At the MACE-MPA-0 (machine-learned potential) level, a neutral vacant Ni site (Va_Ni) (12-fold site) in Ni5InP (space group P4/mmm) (28-atom cell, from the pure elements) shows an E_f of 0.4 eV.

According to DFT (PBEsol), Cs2KHSe2O8 (space group C2/m) has an elastic-constant Debye temperature TD of 191.8 K.

According to DFT (PBEsol), Sn2Ge2SeTe3 (space group P-1) has a calculated energy gap of 0.0 eV.

According to DFT (PBEsol), La3Bi2Se(10-10) (space group P-3m1) (3.9 Å film) has an average nearest-neighbor distance of 2.984 angstrom, an extent of the slab's atomic coordinates along the surface normal of 2.202 angstrom and a minimum nearest-neighbour distance of 2.898 angstrom.

According to HISS, NiGeO3 (space group R-3) has a calculated energy gap of 5.9 eV.

According to DFT (PBEsol), a (010) film of RbCo3O6 (about 13 Å thick (on the ordered crystal's own axes)) has a magnetic moment of 0.3 μ_B/atom.

According to DFT (PBEsol), aluminum monoxycarbide (space group I-42d) has a formation enthalpy of -1.3 eV per atom.

At the OFR2 level, Ta7VCr2Rh2 (space group Cm) (remark: doubtful: it includes the strain energy of another functional's geometry) shows a mixing energy relative to V4CrRh and Ta4CrRh in the Cmmm structure of 23.19 meV/atom.

At the DFT (PBEsol) level, IrCo4Ag3 (space group P3m1) shows a DOS near EF (about ±0.2 eV) of 0.756 states/eV per atom, a spin polarization around the Fermi energy of -28.95 %, an arithmetic mean of the Voigt and Reuss shear moduli of 64.46 GPa, a polycrystalline Young's modulus (Hill) of 173.5 GPa, an elastic stiffness constant C11 of 328.9 GPa and an elastic stiffness constant C12 of 158.1 GPa.

At the DFT (PBEsol) level, P substituting for Cu (4-fold site) in Cu4O3 (space group I41/amd) (1 in 16) shows a DOS near EF (about ±0.4 eV) of 0.418 states/eV per atom, a spin polarization around the Fermi energy of -2.15 %, a total spin magnetic moment of the cell of 0.243 μB and a largest local spin magnetic moment μ_spin of 0.326 μB.

According to r2SCAN meta-GGA, RuNi2Cu(11-20) (space group R3m) (5.1 Å film) has a surface energy per unit area of 2.3 J/m^2.

According to HISS, a Ga atom occupying an In lattice site (Ga_In) (site 1 of 2) in ordered In0.75Al0.25As (space group P-4m2) (1 in 12) has a calculated largest eigenvalue gap in the neighborhood of the Fermi level of 1.389 eV and a calculated HOMO-LUMO energy gap ΔEHL of 1.389 eV.

According to DFT (PBEsol), D022 MoNi3 (space group I4/mmm) has an elastic-constant Debye temperature TD of 488.6 K.

At the r2SCAN meta-GGA level, Sr6As2PAt3 (space group C2/m) shows an incompressibility of 29 GPa.

According to OFR2, VNiGe (space group Pnma) has a calculated energy gap of 0.0 eV.

According to DFT (PBEsol), a neutral O interstitial in KVS2O8 (space group R-3) (36-atom cell) has a calculated largest eigenvalue gap in the neighborhood of the Fermi level of 1.612 eV and a calculated HOMO-LUMO energy gap ΔEHL of 0.000 eV.

According to HSE06 hybrid DFT, the (010) surface of Ta6W5Mo (space group Immm) (20.4 Å film) has a DOS near EF (about ±0.2 eV) of 0.642 states/eV per atom.

According to r2SCAN+SOC, a C atom occupying a Ge lattice site (C_Ge) (next to 2 Ge and 2 Si) in Sn3Ge4Si5 (space group Pm) (1 in 8) has a DOS near EF (about ±0.4 eV) of 0.109 states/eV per atom.

According to HSE06 hybrid DFT, germania (space group Cc) has a calculated minimum direct band gap of 5.538 eV. Experiment gives GeO2 (rutile, P42/mnm) a band gap of 4.68 eV.

According to r2SCAN+rVV10, a neutral vacant Co site (Va_Co) (6-fold site) in Co5Se8 (space group I-4m2) (26-atom cell) has a DOS near EF (about ±0.4 eV) of 0.525 states/eV per atom.

At the r2SCAN meta-GGA level, ordered Ba0.5Ca0.5Au (space group P4/mmm) shows a unit-cell edge length a of 3.821 angstrom and a c-axis lattice parameter of 7.502 angstrom.

According to r2SCAN meta-GGA, the (001) surface of TaCo2B4 (space group Immm) (18.5 Å film) has an electron work function of 5.0 eV.

According to MACE-MPA-0 (machine-learned potential), Ba3HfZrO7 (space group Cmcm) has a formation enthalpy of -3.3 eV per atom.

According to HSE06+D3, ordered Zr0.75Ti0.25Se2 (space group R-3m) has a calculated minimum direct band gap of 0.639 eV.

At the DFT (PBEsol) level, a (110) thin film of aluminum selenide (about 7 Å thick) shows an electron affinity of 3.9 eV.

At the HSE06 hybrid DFT level, BaMnIrAs2 (space group I-4m2) (remark: not the ground state) shows a calculated energy gap of 0.0 eV.

According to MS0, CaPtAl4 (space group Cmcm) has a DOS near EF (about ±0.4 eV) of 0.301 states/eV per atom.

According to DFT (PBEsol), In12C2PN3 (space group P1) has a calculated energy gap of 0.0 eV.

According to optPBE-vdW, a Zr atom occupying a Ca lattice site (Zr_Ca) in CaAgZn4 (space group F-43m) (1 in 4) has a DOS near EF (about ±0.4 eV) of 0.441 states/eV per atom.

At the DFT (PBEsol) level, NaGdCoWO6 (space group P21) shows a unit-cell edge length a of 5.340 angstrom, a b of 5.484 angstrom and a c-axis lattice parameter of 7.722 angstrom.

At the DFT (PBEsol) level, AgZnGaSe3(010) (space group Cm) (4.0 Å film) shows an IP of 5.5 eV.

At the r2SCAN meta-GGA level, the (110) surface of Sc2FeAg (space group P4/mmm) (6.6 Å film) (remark: doubtful) shows a calculated energy gap of 0.0 eV.